[r2SCAN] amorphous In-Ga-Zn-O (In:Ga:Zn = 1:1:2), Zn atom (neighbours O at 1.87, 1.91 and 1.96 Å; nearest metal Ga at 3.02 Å; 2.51 Å from the defect) at an O vacancy with one H 2.2 Å away (charge 0; as H on metal; the missing O was bonded to 2 Ga and 1 Zn; the metals nearest to the vacant site are Ga at 1.9 Å, Zn at 2.5 Å, Ga at 2.7 Å, Zn at 3.1 Å and Zn at 3.2 Å) (remark: not checked against measurements; a learned potential made the glass; the isotropic part lacks core polarization; this form is never the stable one in HSE06): zinc-67 isotropic hyperfine constant = 21.9 MHz, principal ⁶⁷Zn HFCC (smallest in magnitude) = 18.5 MHz, ⁶⁷Zn hyperfine principal value (intermediate in magnitude) = 20.1 MHz, ⁶⁷Zn HFC tensor principal value of greatest magnitude = 27.0 MHz
[r2SCAN] amorphous In-Ga-Zn-O (In:Ga:Zn = 5:1:6), Zn atom (neighbours O at 1.92, 1.94 and 1.97 Å; H at 1.86 Å; nearest metal Zn at 2.95 Å; 1.86 Å from the defect) at an O vacancy holding one H (charge 0; as H on metal; the missing O was bonded to 2 In and 2 Zn; nearest metals In at 1.6 Å, In at 2.1 Å, Zn at 2.3 Å, Zn at 3.1 Å and Zn at 3.5 Å) (remark: not checked against measurements; a learned potential made the glass; it may ionize in a larger cell; the isotropic part lacks core polarization; this form is never the stable one in HSE06): zinc-67 isotropic hyperfine constant = 24.3 MHz, principal ⁶⁷Zn HFCC (smallest in magnitude) = 21.6 MHz, ⁶⁷Zn hyperfine principal value (intermediate in magnitude) = 22.1 MHz, ⁶⁷Zn HFC tensor principal value of greatest magnitude = 29.4 MHz
[LAK on r²SCAN geometries] amorphous Ga-Zn oxide (Ga:Zn = 1:5), Zn atom (neighbours O at 1.93, 1.96 and 1.98 Å; H at 1.76 Å; nearest metal Ga at 2.97 Å; 1.76 Å from the defect) at an O vacancy holding one H (charge 0; as H on metal; the missing O was bonded to 2 Ga and 1 Zn; nearest metals Ga at 1.8 Å, Ga at 1.8 Å, Zn at 1.9 Å, Zn at 3.3 Å and Zn at 3.4 Å) (remark: not checked against measurements; a learned potential made the glass; it may ionize in a larger cell; the isotropic part lacks core polarization; this form is never the stable one in HSE06): zinc-67 isotropic hyperfine constant = -10.2 MHz, principal ⁶⁷Zn HFCC (smallest in magnitude) = -7.4 MHz, ⁶⁷Zn hyperfine principal value (intermediate in magnitude) = -10.5 MHz, ⁶⁷Zn HFC tensor principal value of greatest magnitude = -12.8 MHz
[HSE06 on r²SCAN geometries] amorphous Ga-Zn oxide (Ga:Zn = 2:1), Zn atom (neighbours O at 1.96, 1.99 and 2.36 Å; nearest metal Zn at 2.86 Å; 1.81 Å from the defect) with the most spin in its sphere at an O vacancy (charge +1; the missing O was bonded to 2 Ga and 2 Zn; nearest metals Zn at 1.8 Å, Zn at 1.8 Å, Ga at 2.1 Å, Ga at 2.4 Å and Ga at 3.5 Å) (remark: not checked against measurements; a learned potential made the glass; the isotropic part lacks core polarization; this form is never the stable one in HSE06): zinc-67 isotropic hyperfine constant = 480 MHz, principal ⁶⁷Zn HFCC (smallest in magnitude) = 469 MHz, ⁶⁷Zn hyperfine principal value (intermediate in magnitude) = 472 MHz, ⁶⁷Zn HFC tensor principal value of greatest magnitude = 499 MHz
[LAK on r²SCAN geometries] amorphous Ga-Zn mixed oxide with a molar Ga-to-Zn ratio of 5:1, Zn atom (neighbours O at 1.97, 1.98, 1.99, 2.20 and 2.33 Å; nearest metal Ga at 2.90 Å; 4.15 Å from the defect) at an O vacancy with one H 2.5 Å away (charge 0; as H on metal; the missing O was bonded to 2 Ga and 1 Zn; the metals nearest to the vacant site are Ga at 1.7 Å, Ga at 1.8 Å, Zn at 2.4 Å, Ga at 2.9 Å and Ga at 3.1 Å) (remark: not checked against measurements; a learned potential made the glass; the isotropic part lacks core polarization; this form is never the stable one in HSE06): zinc-67 isotropic hyperfine constant = 8.8 MHz, principal ⁶⁷Zn HFCC (smallest in magnitude) = 8.0 MHz, ⁶⁷Zn hyperfine principal value (intermediate in magnitude) = 8.2 MHz, ⁶⁷Zn HFC tensor principal value of greatest magnitude = 10.2 MHz
[r2SCAN] amorphous In-Ga-Zn-O (In:Ga:Zn = 1:3:6), Zn atom (neighbours O at 1.96, 1.98, 2.01, 2.08 and 2.28 Å; nearest metal Ga at 2.86 Å; 4.99 Å from the defect) at an O vacancy holding one H (charge 0; as H on metal; the missing O was bonded to 1 In, 1 Ga and 1 Zn; nearest metals Ga at 2.1 Å, Zn at 2.2 Å, In at 2.2 Å, Zn at 3.3 Å and Zn at 3.5 Å) (remark: not checked against measurements; a learned potential made the glass; it may ionize in a larger cell; the isotropic part lacks core polarization; this form is never the stable one in HSE06): zinc-67 isotropic hyperfine constant = 32.3 MHz, principal ⁶⁷Zn HFCC (smallest in magnitude) = 31.6 MHz, ⁶⁷Zn hyperfine principal value (intermediate in magnitude) = 31.9 MHz, ⁶⁷Zn HFC tensor principal value of greatest magnitude = 33.4 MHz
[HSE06 on r²SCAN geometries] amorphous In-Ga-Zn oxide (In:Ga:Zn = 1:1:4), Zn atom (neighbours O at 1.91, 2.03 and 2.04 Å; H at 1.73 Å; nearest metal In at 3.13 Å; 1.58 Å from the defect) at an O vacancy holding one H (charge 0; as H on metal; the missing O was bonded to 1 In and 2 Zn; nearest metals Zn at 1.6 Å, In at 2.1 Å, In at 2.5 Å, Ga at 3.0 Å and Zn at 3.0 Å) (remark: not checked against measurements; a learned potential made the glass; the isotropic part lacks core polarization; this form is never the stable one in HSE06): zinc-67 isotropic hyperfine constant = -7.6 MHz, principal ⁶⁷Zn HFCC (smallest in magnitude) = -5.5 MHz, ⁶⁷Zn hyperfine principal value (intermediate in magnitude) = -7.6 MHz, ⁶⁷Zn HFC tensor principal value of greatest magnitude = -9.9 MHz
[r2SCAN] a-InGaZnO4 cooled at a rate of 3 × 10¹² K/s, Zn atom (neighbours O at 1.88, 1.96 and 1.97 Å; nearest metal Zn at 2.87 Å; 2.32 Å from the defect) at an O vacancy with one H 4.1 Å away (charge 0; as H on metal; the missing O was bonded to 1 In, 1 Ga and 1 Zn; the metals nearest to the vacant site are In at 2.2 Å, Zn at 2.3 Å, In at 2.5 Å, Zn at 2.5 Å and Zn at 3.2 Å) (remark: not checked against measurements; a learned potential made the glass; the structure isn't a minimum in HSE06; it may ionize in a larger cell; the isotropic part lacks core polarization; this form is never the stable one in HSE06): zinc-67 isotropic hyperfine constant = 46.4 MHz, principal ⁶⁷Zn HFCC (smallest in magnitude) = 44.0 MHz, ⁶⁷Zn hyperfine principal value (intermediate in magnitude) = 44.3 MHz, ⁶⁷Zn HFC tensor principal value of greatest magnitude = 50.7 MHz